[LDA+SOC] Ti2Ta2Nb2C3 in C2/m, no. 12: density of states within about 0.2 eV of the Fermi level = 0.600 states/eV per atom
[HSE06] SrZnGe2O6 in R-3, no. 148: density = 4.957 g/cm³, mean distance to the nearest neighbour = 1.957 Å, lattice constant a = 5.042 Å, lattice constant c = 18.00 Å, mean distance from the Ge site to its 3 nearest neighbours = 1.868 Å
[r2SCAN+rVV10] Ni2Co4Al3 in P-3m1, no. 164: density of states within about 0.2 eV of the Fermi level = 0.596 states/eV per atom, spin polarisation near the Fermi level = -47.13 %, largest spin moment on one atom = 1.533 μB
[PBEsol] CoFeAs in P4/nmm, no. 129: lowest optical phonon at the zone centre (negative if imaginary) = 137.5 cm⁻¹
[PBEsol] La2AgAs2O in C2/m, no. 12, in the unit cell of La2AgP2O (remark: doubtful: the gap is so narrow that the bands may be crossed or inverted): calculated band gap = 0.1 eV
[mBJ] YGeTaO6 in P42nm, no. 102: hole mass (harmonic mean over directions) = 2.857 m_e
[vdW-DF-C09] CsIrF6 in R-3m, no. 166, +1.5% strain applied along the [0001] axis: net moment = 0.2 μB per atom
[PET-OMAD-S (machine-learned potential)] Pb6ZnSTe6 in R3m, no. 160: bulk modulus = 44 GPa